* (2×1) Si(100) with Cl on every dimer atom, one each, etch step (*Si)SiCl3 + Cl(g) → *Si• + SiCl4(g) (Cl• breaking the last Si-Si back bond; once the site has reacted with 2 Cl2), 1.18 nm² cell: rev-vdW-DF2//r2SCAN+rVV10 (remark: not checked against measurements; includes the strain of a crowded layer; its electronic state is in doubt) desorption energy (E_des) of the gas-phase product 0.30 eV
* a-InGaZnO (In:Ga:Zn = 1:3:2), O atom (neighbours Ga at 1.91 Å (which has 5 O), Zn at 1.94 Å (4 O), Zn at 2.07 Å (4 O), Zn at 2.22 Å (4 O); 3.93 Å from the defect) at an O vacancy (charge 0; the missing O was bonded to 3 In and 1 Ga; nearest metals Ga at 1.7 Å, In at 2.2 Å, In at 2.5 Å, In at 2.6 Å and Zn at 3.1 Å), 1 eV broadening, energy scale calibrated to ZnO's measured peak: r2SCAN with half a core hole (remark: not checked against measurements; a learned potential made the glass) O K-edge absorption cross section at the 1st of 3 peaks 1.69 Mb, X-ray absorption cross-section σ at the 2nd of 3 O K-edge peaks 0.53 Mb, peak absorption cross section σ_peak at the oxygen K edge (3rd peak out of 3) 0.53 Mb
* the gas-phase ion-pair formation e⁻ + Mo(NtBu)2Cl → Mo(NtBu)Cl⁻ + NtBu⁺ (rearranged) + e⁻: PBE0-D3(BJ)//ωB97X-D3(BJ) (remark: not checked against measurements) 0 K thermochemical threshold energy 9.19 eV
* bare W(110), reaction MoO2Cl2 → MoO2Cl* + Cl* at a full inhibitor layer of aniline (bound by aniline → C6H6N* + ½ H2; 2.0 per nm²), 1.48 nm² cell: r2SCAN+rVV10 (remark: not checked against measurements; an unconfirmed saddle) transition-state level, with the zero of energy at the separated reactants -5.02 eV